r2SCANh predicts that PdCd₇Si₈As₄P₁₂ (P1) has a formation energy of -0.26 eV/atom.
r2SCAN+rVV10 predicts that FeNbTe₃ (P2₁/m) has a formation energy of -0.36 eV/atom.
r2SCAN gives Ba3Mn2O8 (R-3m) a formation energy of -2.56 eV/atom.
r2SCAN predicts that Sr2Pd4Zn5 (Fmmm) has a formation energy of -0.56 eV/atom.
HSE06+D3 gives In₇GaSb₈ (P-4m2) a formation energy of -0.13 eV/atom.
When Si2Te3 (P-31c) is measured, the formation enthalpy is -18.6 kcal/mol, or -0.161 eV/atom (298 K). r2SCAN+D4 gives Si₂Te₃ (P-31m) a formation energy of 0.00 eV/atom.
r2SCAN+rVV10 predicts that K2Pb3(CO3)3F2 (P63/mmc) has a formation energy of -1.86 eV/atom.
r2SCAN+U predicts that MgV₄O₁₀ (P-1) has a formation energy of -2.46 eV/atom.
r2SCAN predicts that FeAsS (P21/c) has a formation energy of -0.36 eV/atom.
r2SCAN gives Mn2Zn5Ga (Pbam) a formation energy of -0.12 eV/atom.
r2SCAN gives Nd (P-3m1) (spin-paired calculation) a formation energy of 0.05 eV/atom.
r2SCAN predicts that BaCa11(O2)6F12 (P1) has a formation energy of -3.17 eV/atom.